Relaxed structures from a DFT study of C on O's site next to Mg on Al's site in Al2O3 (R-3c)

They can include metastable forms, forms that only their symmetry keeps from distorting, and reference structures, such as a clean host or a free molecule. Many lattices were held, and may come from another functional. Learned potentials proposed many of the starting structures, and made any amorphous part.

A supercell with the defect (75 Al, 1 C, 1 Mg and 113 O atoms, charge -1, net moment 2 μB), relaxed in HSE06:
190
Lattice="4.7596 10.9917 -4.3321 7.1393 -9.6178 -4.3321 -11.8989 -1.374 -4.3321" pbc="T T T"
Al 0 -0.014 -11.073
Al -0.107 -2.784 -10.684
Al -2.373 1.366 -10.598
Al 2.381 1.375 -10.588
O -3.138 -5.4 -9.754
O -0.988 -4.156 -9.768
O -0.769 -1.241 -9.774
O -3.309 -0.001 -9.754
O -0.726 1.265 -9.752
O -3.099 2.844 -9.776
O -3.129 -2.862 -9.744
C 1.52 -2.77 -9.696
O 4.069 -1.234 -9.724
O 1.465 0.015 -9.73
O 6.231 0.016 -9.74
O 4.036 1.274 -9.746
O 1.651 2.863 -9.747
O -0.921 4.118 -9.746
O -3.111 5.381 -9.743
Al -4.768 -5.502 -8.899
Al 0.012 -5.478 -8.914
Al -2.385 -1.374 -8.912
Al 7.133 -1.379 -8.912
Al -4.745 2.741 -8.902
Al 0.001 2.741 -8.906
Al 4.758 2.758 -8.907
Al -2.389 6.888 -8.891
Al 2.453 -1.322 -8.819
Al -4.758 -8.248 -8.422
Al -2.385 -4.126 -8.434
Al 2.443 -4.111 -8.416
Al -4.761 -0.008 -8.421
Al 0.004 -0.01 -8.432
Al 4.79 0.017 -8.421
Al 9.498 0.011 -8.437
Al -2.378 4.11 -8.423
Al 2.373 4.12 -8.429
Al -4.767 8.249 -8.415
O -6.568 5.61 -7.687
O -3.838 -9.618 -7.579
O -6.407 -8.356 -7.589
O -1.653 -8.349 -7.582
O -4.033 -6.761 -7.579
O 0.721 -6.763 -7.56
O -6.217 -5.497 -7.573
O -1.46 -5.493 -7.583
O 3.319 -5.499 -7.554
O -4.032 -4.238 -7.58
O 0.739 -4.23 -7.572
O -6.403 -2.632 -7.575
O -1.646 -2.637 -7.59
O 7.851 -2.639 -7.587
O -3.835 -1.383 -7.585
O 5.689 -1.367 -7.569
O 10.363 -1.367 -7.599
O -6.414 -0.11 -7.579
O -1.65 -0.115 -7.583
O 3.139 -0.091 -7.557
O 7.857 -0.105 -7.584
O -4.035 1.441 -7.576
O 0.735 1.484 -7.58
O 5.493 1.498 -7.577
O 10.241 1.492 -7.593
O -6.228 2.749 -7.586
O -1.447 2.735 -7.585
O 8.059 2.747 -7.587
O 3.3 2.751 -7.581
O -3.987 3.887 -7.624
O 0.725 4.011 -7.583
O 5.483 4.014 -7.586
O -1.657 5.601 -7.581
O 3.099 5.603 -7.602
O 0.918 6.866 -7.589
O -3.776 6.962 -7.607
O -6.448 8.152 -7.639
O -1.618 8.152 -7.576
O -4.031 9.743 -7.578
O 5.509 -4.24 -7.549
O 3.147 -2.621 -7.495
O 0.929 -1.338 -7.528
Mg -4.801 5.466 -6.86
Al 4.748 5.503 -6.752
Al -7.142 -6.878 -6.734
Al -2.38 -6.865 -6.742
Al 2.378 -6.866 -6.738
Al 9.483 -2.769 -6.748
Al -4.758 -2.75 -6.737
Al 0.011 -2.744 -6.75
Al 4.784 -2.749 -6.712
Al -7.136 1.383 -6.735
Al -2.387 1.369 -6.744
Al 2.38 1.381 -6.731
Al 7.141 1.382 -6.735
Al -0.017 5.497 -6.74
Al -2.373 9.616 -6.739
Al 2.381 -9.611 -6.263
Al -4.766 -5.496 -6.254
Al 0.002 -5.493 -6.264
Al -7.136 -1.367 -6.255
Al -2.375 -1.375 -6.264
Al 7.135 -1.364 -6.258
Al -9.523 2.743 -6.259
Al -0.004 2.743 -6.263
Al -4.754 2.772 -6.257
Al 4.76 2.753 -6.257
Al 2.356 6.868 -6.279
Al 7.138 6.864 -6.253
Al 4.761 -5.496 -6.25
Al 2.393 -1.381 -6.215
Al -2.417 6.861 -6.249
O 3.996 6.752 -5.477
O 4.03 -9.724 -5.421
O 1.652 -8.129 -5.413
O 6.412 -8.137 -5.418
O -0.926 -6.865 -5.416
O 3.838 -6.872 -5.41
O -3.114 -5.607 -5.422
O 1.652 -5.606 -5.41
O 6.409 -5.617 -5.406
O -5.491 -4.007 -5.414
O -0.729 -4.01 -5.421
O 4.043 -4.015 -5.39
O -8.057 -2.732 -5.434
O -3.302 -2.749 -5.422
O 1.458 -2.75 -5.398
O 6.219 -2.743 -5.404
O -10.246 -1.479 -5.422
O -5.483 -1.479 -5.42
O -0.73 -1.487 -5.413
O 4.042 -1.477 -5.381
O -7.866 0.116 -5.412
O -3.105 0.106 -5.414
O 1.66 0.116 -5.4
O 6.407 0.117 -5.411
O -10.443 1.37 -5.415
O -5.681 1.377 -5.415
O -0.918 1.369 -5.417
O 3.84 1.383 -5.41
O -7.874 2.638 -5.413
O -3.101 2.628 -5.409
O 1.647 2.634 -5.417
O 6.408 2.638 -5.417
O -5.491 4.199 -5.357
O -0.726 4.225 -5.414
O 4.016 4.23 -5.422
O 1.446 5.493 -5.423
O 6.209 5.486 -5.429
O -0.734 6.757 -5.417
O 1.634 8.358 -5.433
O 6.412 8.356 -5.429
O 3.822 9.612 -5.437
O -3.251 5.51 -5.344
Al 4.761 -8.241 -4.574
Al -2.379 -4.124 -4.585
Al 2.384 -4.124 -4.565
Al -9.516 0 -4.57
Al -4.759 0.006 -4.578
Al 0 -0.001 -4.573
Al 4.76 0.009 -4.561
Al -2.372 4.121 -4.567
Al 2.364 4.12 -4.575
Al 4.742 8.223 -4.617
Al 2.38 -6.87 -4.092
Al -4.757 -2.742 -4.092
Al -0.002 -2.749 -4.097
Al 4.76 -2.743 -4.075
Al -7.139 1.384 -4.09
Al -2.379 1.375 -4.097
Al 2.38 1.374 -4.085
Al -0.009 5.492 -4.096
Al 4.73 5.481 -4.115
O 0.921 -4.122 -3.255
O -1.661 -2.858 -3.268
O -4.026 -1.254 -3.256
O -1.457 0.002 -3.253
O 0.912 4.111 -3.254
O 3.074 5.368 -3.266
O 3.107 -5.386 -3.248
O 3.11 -2.861 -3.244
O 0.729 -1.262 -3.249
O -6.215 0.005 -3.249
O 3.302 0.006 -3.247
O -4.03 1.266 -3.249
O 0.728 1.261 -3.248
O -1.648 2.853 -3.246
O 3.105 2.856 -3.246
Al -2.381 -1.374 -2.418
Al 2.386 -1.373 -2.4
Al -0.003 2.743 -2.405
Al 0.001 -0.004 -1.927
